First-principles data

a-HfO2 slab with 6.7 surface OH per nm², reaction O-H* + MoO2Cl2 → O-MoO2Cl* + HCl at a full inhibitor layer of bis(dimethylamino)dimethylsilane (bound by SiMe2(NMe2)2 + H* → SiC4H12N* + C2H7N; 1.7 per nm²), 1.19 nm² supercell by HSE06-D3(BJ)//r2SCAN+rVV10 (remark: not checked against measurements; a structure isn't fully relaxed; from a constrained structure, not a true saddle; one patch of a glass that a learned potential made) => ETS − E(separated reactants) -0.96 eV, transition-state energy relative to the adsorbed state 0.77 eV, ETS(inhibited) − ETS(uninhibited), each at its best site 0.19 eV
pristine (100) surface of TiN, reaction [C4H7O2]* + Ru(EtCp)2 → EtCp* + [C4H7O2]Ru(EtCp)* (Ru(EtCp)2 = bis(ethylcyclopentadienyl)ruthenium) at a full inhibitor layer of butanoic acid (bound by nPrCOOH → C4H7O2* + ½ H2; 5.6 per nm²), 1.78 nm² supercell by r2SCAN+rVV10 (remark: not checked against measurements; from a constrained structure, not a true saddle) => ETS − E(separated reactants) 7.34 eV, transition-state energy relative to the adsorbed state 7.96 eV
bare (0001) face of ruthenium, reaction Cu(hfac)2 → Cu(hfac)* + hfac* (Cu(hfac)2 = bis(hexafluoroacetylacetonato)copper) at a full inhibitor layer of aniline (bound by aniline → C6H6N* + ½ H2; 1.9 per nm²), 1.57 nm² supercell by rev-vdW-DF2//r2SCAN+rVV10 (remark: not checked against measurements; from a constrained structure, not a true saddle) => ETS − E(separated reactants) -2.08 eV, ETS(inhibited) − ETS(uninhibited), each at its best site 1.69 eV
bare (111) face of copper, reaction [C4H7O2]* + Hf(NMe2)4 → NMe2* + [C4H7O2]Hf(NMe2)3* (Hf(NMe2)4 = tetrakis(dimethylamido)hafnium) at a full inhibitor layer of butanoic acid (bound by nPrCOOH → C4H7O2* + ½ H2; 6.1 per nm²), 1.48 nm² supercell by optB88-vdW//r2SCAN+rVV10 (remark: not checked against measurements; a surface atom is drawn up, over an unknown barrier; from a constrained structure, not a true saddle) => ETS − E(separated reactants) 2.73 eV, transition-state energy relative to the adsorbed state 3.51 eV
methylated amorphous SiO2 (a model of SiOCH), with 2.8 Si-CH3 and 1.4 OH per nm², reaction O-H* + CoCp(CO)2 → O-Co(CO)2* + CpH (CoCp(CO)2 = dicarbonyl(cyclopentadienyl)cobalt) at a full inhibitor layer of acetic acid (bound by AcOH + OH* → C2H3O2* + H2O; 0.7 per nm²), 1.45 nm² cell by ωB97M-V//r2SCAN+rVV10 (remark: not checked against measurements; one patch of a glass that a learned potential made; the slab may have a lower form) => ETS − E(separated reactants) 2.20 eV, transition-state energy relative to the adsorbed state 3.02 eV, ETS(inhibited) − ETS(uninhibited), each at its best site 1.01 eV, energy change of reaction from isolated reactants to adsorbed products 1.16 eV, energy of the separated products relative to the separated reactants 2.00 eV
bare (110) face of tungsten, reaction [C4H9S]* + Ru(tmm)(CO)3 → [C4H9S]Ru(tmm)(CO)2* + CO (Ru(tmm)(CO)3 = tricarbonyl(trimethylenemethane)ruthenium) at a full inhibitor layer of butanethiol (bound by BuSH → C4H9S* + ½ H2; 6.1 per nm²), 1.48 nm² supercell by rev-vdW-DF2//r2SCAN+rVV10 (remark: not checked against measurements; from a constrained structure, not a true saddle) => ETS − E(separated reactants) 8.57 eV, transition-state energy relative to the adsorbed state 8.83 eV